Q: What does DD-PBE0 on HSE06 geometries give for a C(Al)-O(i) pair in α-Al2O3 (charge 0, spin 1/2, about C1 symmetry, nucleus: Al with 6 O at 1.81 to 2.08 Å, 1.88 Å from the atom with the most spin) (remark: this charge is never the stable one)?
A: The quadrupole coupling constant CQ(²⁷Al) is -6.28 MHz and the Voronoi spin population of the atom is -0.004 electrons.